Simulation summary

Compound & Symmetry & Case & Theory & Result \\
\hline
orthorhombic YScMgO$_4$ & Aem2, no. 39 & at 12 GPa & DFT (PBE) & cell parameter a 5.387 Å; length of lattice vector b 5.233 Å; c 11.02 Å; theoretical density 4.749 g/cm3; mean NN distance 1.970 Å; minimum first-shell coordination distance d$_{min}$ of O 1.924 Å \\
WMo3N4 & P-3m1 & -1% biaxial strain in the (0001) plane & DFT (PBE) & cell parameter a 2.829 Å; c 11.53 Å; theoretical density 10.97 g/cm3; mean NN distance 2.161 Å; minimum first-shell coordination distance d$_{min}$ of N 2.140 Å; maximum first-shell N–neighbour separation r$_{max}$ 2.208 Å \\
hexagonal SbVSe$_4$ & P6$_3$/mmc, no. 194 & - & PBE+D3(BJ) & cell parameter a 3.536 Å; c 24.44 Å; theoretical density 6.132 g/cm3; mean NN distance 2.655 Å; minimum first-shell coordination distance d$_{min}$ of V 2.519 Å; maximum first-shell V–neighbour separation r$_{max}$ 2.519 Å \\
orthorhombic GaCuSeTe & I2$_1$2$_1$2$_1$, no. 24 & - & DFT-LDA & cell parameter a 5.716 Å; length of lattice vector b 5.727 Å; c 11.39 Å; theoretical density 6.055 g/cm3; mean NN distance 2.424 Å \\
rhombohedral AlScN$_2$ & R$\bar{3}$m, no. 166 & +3.6% biaxial strain in the (10-10) plane & DFT (PBE) & cell parameter a 3.037 Å; c 30.86 Å; theoretical density 3.941 g/cm3; mean NN distance 2.107 Å; minimum first-shell coordination distance d$_{min}$ of Al 2.044 Å; maximum first-shell Al–neighbour separation r$_{max}$ 2.200 Å \\
orthorhombic Al$_5$Ti$_3$ & Pmmm, no. 47 & +1% biaxial strain in the (010) plane & DFT (PBEsol) & cell parameter a 3.921 Å; length of lattice vector b 3.967 Å; c 8.136 Å; theoretical density 3.655 g/cm3; mean NN distance 2.760 Å; minimum first-shell coordination distance d$_{min}$ of Al 2.738 Å \\
monoclinic Sb$_4$S$_3$Te$_3$ & C2/m, no. 12 & -2.4% uniaxial strain along [001] & PBE+D3(BJ) & cell parameter a 20.34 Å; length of lattice vector b 4.095 Å; c 6.740 Å; theoretical density 5.737 g/cm3; mean NN distance 2.760 Å; minimum first-shell coordination distance d$_{min}$ of S 2.579 Å \\
monoclinic Ni$_7$IrGe$_2$Si$_6$ & Pm, no. 6 & +2% biaxial strain in the (001) plane & DFT (PBE) & cell parameter a 5.384 Å; length of lattice vector b 3.465 Å; c 11.30 Å; theoretical density 7.222 g/cm3; mean NN distance 2.331 Å; minimum first-shell coordination distance d$_{min}$ of Ni 2.282 Å \\
trigonal Ga$_4$SeS$_3$ & P3m1, no. 156 & at 1 GPa & PBE+D3(BJ) & cell parameter a 3.612 Å; c 15.25 Å; theoretical density 4.375 g/cm3; mean NN distance 2.366 Å; minimum first-shell coordination distance d$_{min}$ of Ga 2.343 Å; maximum first-shell Ga–neighbour separation r$_{max}$ 2.437 Å \\
TaWMoP3 & P-6m2 & - & DFT (PBEsol) & cell parameter a 3.231 Å; c 19.37 Å; theoretical density 10.50 g/cm3; mean NN distance 2.457 Å \\
SnSi3CGe3 & Cm & +1.5% uniaxial strain along [010] & DFT (PBE) & cell parameter a 12.73 Å; length of lattice vector b 3.846 Å; c 6.758 Å; theoretical density 4.416 g/cm3; mean NN distance 2.225 Å; minimum first-shell coordination distance d$_{min}$ of Sn 2.260 Å \\
Sn4Se5S3 & Cm & -1% biaxial strain in the (010) plane & DFT (r2SCAN) & cell parameter a 13.00 Å; length of lattice vector b 7.571 Å; c 7.616 Å; theoretical density 5.242 g/cm3; mean NN distance 2.633 Å; minimum first-shell coordination distance d$_{min}$ of S 2.582 Å \\
orthorhombic Zn$_2$MgO$_3$ & Cmc2$_1$, no. 36 & Cmc21 order with 56% unlike pairs & DFT (PBEsol) & cell parameter a 3.262 Å; length of lattice vector b 16.84 Å; c 5.182 Å; theoretical density 4.740 g/cm3; mean NN distance 1.969 Å \\
trigonal GaIn$_3$Te$_2$Se$_2$ & P3m1, no. 156 & - & PBE+D3(BJ) & cell parameter a 4.121 Å; c 16.72 Å; theoretical density 5.587 g/cm3; mean NN distance 2.710 Å; minimum first-shell coordination distance d$_{min}$ of In 2.637 Å; maximum first-shell In–neighbour separation r$_{max}$ 2.817 Å \\
W4Se5Te3 & P3m1 & - & PBE+D3(BJ) & cell parameter a 3.360 Å; c 26.27 Å; theoretical density 9.782 g/cm3; mean NN distance 2.587 Å; minimum first-shell coordination distance d$_{min}$ of Se 2.542 Å; maximum first-shell Se–neighbour separation r$_{max}$ 2.553 Å \\
orthorhombic CoPtRuTa & Pmmm, no. 47 & at 7.5 GPa & DFT (PBE) & cell parameter a 3.773 Å; length of lattice vector b 3.734 Å; c 3.932 Å; theoretical density 16.07 g/cm3; mean NN distance 2.654 Å; average of the 12 shortest interatomic distances from the Pt site 2.697 Å \\